Computed values

We ran r2SCAN+rVV10 on SnGa2MgN4 (I-42m) and found that its compression modulus is 166 GPa. When UZnSr2O6 (P2_1/c) is calculated with GGA-PBEsol, the compression modulus is 125 GPa. We ran r²SCAN on Au2Pd3Pr (P6/mmm) and found that its compression modulus is 137 GPa. When PtIr2Ru2B5 (Imm2) is calculated with r²SCAN, the compression modulus is 280 GPa. When Cd2Ag3Rb (P6/mmm) is calculated with r²SCAN, the compression modulus is 45 GPa. We ran r2SCAN+rVV10 on Al2Co3B2 (Cmmm) and found that its compression modulus is 209 GPa. When CoHf3 (Cmcm) is calculated with r²SCAN, the compression modulus is 118 GPa. We ran r2SCAN+rVV10 on CuK2P (Cmcm) and found that its compression modulus is 28 GPa. We ran r²SCAN on Rh2As (Fm-3m) and found that its compression modulus is 211 GPa. We ran r²SCAN on RhCr5 (P4/mmm) and found that its compression modulus is 129 GPa. We ran r²SCAN on MoTiC2 (P6_3/mmc) and found that its compression modulus is 317 GPa. When Ca2GeO4 (Imma) is calculated with r2SCAN+rVV10, the compression modulus is 129 GPa.